Ta2VW3 (P4/mmm) by DFT (PBEsol) => N(E) within ~0.2 eV of E<sub>F</sub> 0.763 states/eV per atom, G<sub>H</sub> 70.87 GPa, isotropic Young's modulus in the Voigt–Reuss–Hill (VRH) scheme 195.0 GPa, c<sub>11</sub> 376.9 GPa, c<sub>12</sub> 199.7 GPa, c<sub>13</sub> 203.3 GPa
AlCaPt (P4/nmm, No. 129), (100) slab, thickness t = 4.2 Å by MS0 => E<sub>vac</sub> − E<sub>F</sub> 2.70 eV
Br<sub>2</sub>ClZr (Cmcm, No. 63) by r2SCAN+rVV10 (remark: doubtful: the cell's symmetry or starting geometry may have kept it from a lower structure) => N(E) within ~0.4 eV of E<sub>F</sub> 0.565 states/eV per atom
C15b HfNi<sub>5</sub> by HSE06 hybrid DFT => calculated bandgap 0.00 eV
S<sub>2</sub>Se<sub>6</sub>Sn<sub>3</sub>Ta (P2/m, No. 10) by r2SCAN+D3(BJ) => formation energy from the elements -0.57 eV/atom
AuCa<sub>2</sub>Pt (Fm-3m, No. 225), neutral Pt vacancy (VPt), calculated in a cell of 32 atoms by DFT (PBEsol) => N(E) within ~0.4 eV of E<sub>F</sub> 0.473 states/eV per atom
PtSrZn (P-6m2, No. 187), (11-20) slab, thickness t = 8.6 Å by HSE06 hybrid DFT => E<sub>vac</sub> − E<sub>F</sub> 3.01 eV
La<sub>3</sub>Mg<sub>3</sub>PdPt<sub>2</sub> (P-62m, No. 189), (10-10) slab, thickness t = 6.6 Å by r2SCAN+SOC => N(E) within ~0.2 eV of E<sub>F</sub> 0.721 states/eV per atom